Computed values

1. Ba2ThAg2Se5(010) surface (C2/m, #12), 4.3-Å-thick slab: HSE06 hybrid DFT ionization energy 5.40 eV
2. CdI2, neutral vacant cadmium site in a sheet, 36-atom host supercell: r²SCAN+D4 ionization energy 6.71 eV
3. SrPdTe(11-20) surface (P-6m2, #187), 6.9-Å-thick slab: DFT (PBEsol) ionization energy 3.98 eV
4. HfTeSe4 (C2/m, #12), ultrathin sheet, 3L: r²SCAN+D3(BJ) ionization energy 5.60 eV
5. BeZn4Se3Te2 (Imm2), (100) surface, 4.0 Å film: r2SCAN meta-GGA ionization energy 5.58 eV
6. KNaTeBr6(11-20) surface (P312, #149), 7.3-Å-thick slab: EV93 ionization energy 6.24 eV
7. HfGeO4(010) surface (Cmmm, #65), 13.3-Å-thick slab: DFT (PBEsol) ionization energy 7.40 eV
8. Cs2NaScH6, (110)-oriented film, ≈9-Å-thick layer: DFT (PBEsol) ionization energy 4.94 eV
9. InGaAl3P5 (Imm2), (100) surface, 3.9 Å film: DFT (PBEsol) ionization energy 5.61 eV
10. CsGeBiBr6 (P312), (11-20) surface, 7.3 Å film: HSE06 hybrid DFT ionization energy 7.08 eV
11. ZrBrCl (R3m), sheet, 4 layers: HSE06+D3(BJ) (remark: doubtful) ionization energy 4.36 eV
12. VNbO4(001) surface (I4_1/a, #88), 7.6-Å-thick slab: HISS ionization energy 7.22 eV
13. thenardite-type Cd2SiO4(001) surface, 5.9-Å-thick slab: HSE06 hybrid DFT ionization energy 7.66 eV
14. Ag2Ga2SSe3(100) surface (C2, #5), 16.3-Å-thick slab: r²SCAN+D3(BJ) ionization energy 6.35 eV
15. Tl2HSBr(100) surface (P2_1/m, #11), 6.0-Å-thick slab: r2SCAN meta-GGA ionization energy 5.15 eV
16. SrAg2S2(0001) surface (P-3m1, #164), 13.8-Å-thick slab: r2SCAN meta-GGA ionization energy 4.71 eV